{"formula": "beta-Si₃N₄", "sg": "P6₃/m, No. 176", "case": "interstitial Ti atom (Tiᵢ), charge +2, spin 1, about S6 symmetry, nucleus: N with 3 Si at 1.73 to 1.75 Å, 3.25 Å from the atom with the most spin, mean of 6 alike", "xc": "r²SCAN on HSE06 geometries", "quadrupole coupling eQVzz/h of ¹⁴N [MHz]": -2.13, "net spin on the atom (in its Voronoi cell) [electrons]": 0.010}
{"formula": "hexagonal GaN", "case": "substitutional Mg impurity at the Ga site (Mg_Ga), charge 0, spin 1/2, about C1 symmetry, nucleus: N with 3 Ga at 1.90 to 1.91 Å and 1 Mg at 2.05 Å, with the most spin, mean of 2 alike", "xc": "r²SCAN on HSE06 geometries", "remark": "may not be the lowest state of this charge; the cell is far too small for this state", "quadrupole coupling eQVzz/h of ¹⁴N [MHz]": -1.69, "net spin on the atom (in its Voronoi cell) [electrons]": 0.042}
{"formula": "wurtzite AlN", "sg": "P6₃mc, No. 186", "case": "substitutional As impurity at the N site (As_N), charge +2, spin 1, about Cs symmetry, nucleus: N with 4 Al at 1.85 to 1.90 Å, 3.02 Å from the atom with the most spin", "xc": "r²SCAN on HSE06 geometries", "quadrupole coupling eQVzz/h of ¹⁴N [MHz]": 0.26, "net spin on the atom (in its Voronoi cell) [electrons]": 0.078}
{"formula": "anatase (TiO₂)", "case": "substitutional N impurity at the O site (N_O), charge 0, spin 1/2, about C2v symmetry, nucleus: N with 3 Ti at 1.98 to 2.07 Å, part of the defect and with the most spin", "xc": "r²SCAN on HSE06 geometries", "remark": "this charge is never the stable one", "quadrupole coupling eQVzz/h of ¹⁴N [MHz]": 5.75, "net spin on the atom (in its Voronoi cell) [electrons]": 0.811}
{"formula": "Si2N2O", "sg": "Cmc21", "case": "N on O's site next to interstitial H, charge -1, spin 1/2, about Cs symmetry, nucleus: N with 1 H at 1.03 Å and 2 Si at 1.70 Å, part of the defect, 1.7 Å from the atom with the most spin", "xc": "r²SCAN on HSE06 geometries", "remark": "this charge is never the stable one", "quadrupole coupling eQVzz/h of ¹⁴N [MHz]": 2.81, "net spin on the atom (in its Voronoi cell) [electrons]": 0.072}
{"formula": "HfO2", "sg": "Pca21", "case": "N on O's site, charge 0, spin 1/2, on the O site with 3 Hf at a mean 2.10 Å, about C1 symmetry, nucleus: N with 3 Hf at 2.10 to 2.18 Å, part of the defect and with the most spin", "xc": "r²SCAN on HSE06 geometries", "remark": "the electron may be partly the host's own", "quadrupole coupling eQVzz/h of ¹⁴N [MHz]": 5.97, "net spin on the atom (in its Voronoi cell) [electrons]": 0.823}
{"formula": "c-BN", "case": "interstitial H atom (Hᵢ), charge 0, spin 1/2, about C3v symmetry, nucleus: N with 1 H at 1.05 Å and 3 B at 1.52 Å, 2.36 Å from the atom with the most spin", "xc": "r²SCAN on HSE06 geometries", "quadrupole coupling eQVzz/h of ¹⁴N [MHz]": 0.35, "net spin on the atom (in its Voronoi cell) [electrons]": 0.160}
{"formula": "monoclinic ZrO₂", "case": "N-vacancy pair (N_O–Vac_O), charge 0, spin 1/2, on the O site with 4 Zr at a mean 2.21 Å and the O site with 3 Zr at a mean 2.09 Å, about C1 symmetry, nucleus: N with 4 Zr at 2.09 to 2.24 Å, part of the defect, 4.41 Å from the atom with the most spin", "xc": "r²SCAN on HSE06 geometries", "quadrupole coupling eQVzz/h of ¹⁴N [MHz]": -0.63, "net spin on the atom (in its Voronoi cell) [electrons]": 0.052}
{"formula": "alpha-quartz SiO₂", "sg": "P3₂21, No. 154", "case": "N-F pair (N_O–Fᵢ), charge +1, spin 1/2, about C1 symmetry, nucleus: N with 1 F at 1.33 Å and 2 Si at 1.84 to 1.85 Å, part of the defect and with the most spin", "xc": "r²SCAN on HSE06 geometries", "remark": "the sign means little, as η is near 1", "quadrupole coupling eQVzz/h of ¹⁴N [MHz]": 6.27}
{"formula": "β-Ga₂O₃", "sg": "C2/m, No. 12", "case": "N-N pair (N_O–N_O), charge +1, spin 1/2, on the O site with 3 Ga at a mean 1.87 Å and the O site with 3 Ga at a mean 1.87 Å, about C2h symmetry, nucleus: N with 1 N at 1.37 Å and 3 Ga at 1.97 to 2.30 Å, part of the defect and with the most spin, mean of 2 alike", "xc": "r²SCAN on HSE06 geometries", "remark": "this charge is never the stable one", "quadrupole coupling eQVzz/h of ¹⁴N [MHz]": -3.72, "net spin on the atom (in its Voronoi cell) [electrons]": 0.371}
{"formula": "α-quartz GeO₂", "case": "substitutional N impurity at the O site (N_O), charge 0, spin 1/2, about C1 symmetry, nucleus: N with 2 Ge at 1.82 to 1.83 Å, part of the defect and with the most spin", "xc": "DFT-HSE06", "remark": "the sign means little, as η is near 1", "quadrupole coupling eQVzz/h of ¹⁴N [MHz]": 4.41, "field-gradient asymmetry η": 0.92}